Computed values

Formula, Symmetry, System, Method, Remark, Theoretical energy gap [eV], measured
NbWMoS6, P3m1, -, rVV10, -, 0.00, -
Co5In2Ni, R3m, -2% biaxial strain in the (10-10) plane, HISS, -, 0.00, -
NbSeSH, R3m, -1.5% uniaxial strain along [11-20], HSE06+D3, -, 2.15, -
As2S3 (arsenic trisulfide), Pnma, -, HSE06+D3(BJ), -, 1.82, As2S3 (amorphous): optical gap 2.34 eV (optical absorption)
CSe2 (carbon diselenide), Pa-3, -, r2SCAN, -, 2.62, -
Mn2Pd4InAs, R-3m, -, HSE06, -, 0.00, -
cubic cesium lead bromide, Pm-3m, -, GW (G0W0 from r2SCAN), -, 2.87, -
Na2MnTeO6, R3, no spin, TM, -, 0.00, -
FeCo4Pd, P6/mmm, -, LDA, -, 0.00, -
Cs2SiH6, Fm-3m, -1% uniaxial strain along [001], HSE06, -, 3.41, -
Y2CoPdC, P4/mmm, +1% biaxial strain in the (001) plane, HSE06, -, 0.00, -
CsReCl6, R-3m, -, LDA, -, 0.00, -
AlSeCl, Pmmn, at 2 GPa, DD-r2SCANH, -, 2.58, -
SbBSe, R-3m, +1.5% biaxial strain in the (0001) plane, HSE06, -, 0.00, -
Hg4Cd2SeTe5, Cm, -, HSE06, -, 0.32, -
K2Li2HfS4, C2/m, -, MGGAC, -, 2.15, -
α-molybdenum trioxide, -, -, LDA, -, 1.60, optical gap 3.0 eV (optical absorption)
C6N6Te3, P21/m, on the lattice of C6N6Se3, HSE06+D3(BJ), "doubtful: the k-points may have missed a band edge, or a crossing of bands", 0.68, -
C6Br4O6Ru2, C2/m, at 8 GPa, r2SCAN+D3(BJ), -, 2.49, -
Tl2LiGaF6, Fm-3m, -, DD-r2SCANH, -, 6.80, -
AlRuO3, Pm-3m, -, revTPSS, -, 0.00, -
Pb5Se3Te2, C2/m, at 1.5 GPa, HSE06, -, 0.84, -
Be2IrZnO6, R-3, -, PBEsol, "doubtful: the cells may be in different spin or electronic states, so their differences needn't come from the stated change", 0.00, -
Ni6CuAgGa4, I4/mmm, "+3% biaxial strain in the (100) plane, other dimensions held", r2SCAN, -, 0.00, -
CH5NO2, Pc, at 2 GPa, DD-RSH-CAM, -, 9.65, -
Ga3AlPAs3, Pmm2, -, WC, -, 0.96, -
Mg2CuGaSe4, Ama2, -, HSE06, -, 1.24, -
Y3Ta2N5O2, I4/mmm, at 15 GPa, LC-ωPBE, -, 6.63, -
Cd2Hg2SeTe3, Amm2, -, revPBE0, -, 1.12, -
YZn2Al, P63/mmc, -, r2SCAN, -, 0.00, -
C4H4I2ZnN2, Imma, at 3 GPa, r2SCAN+D3(BJ), -, 1.44, -
PbGe6Se3Te4, R3m, -, HSE06, -, 0.68, -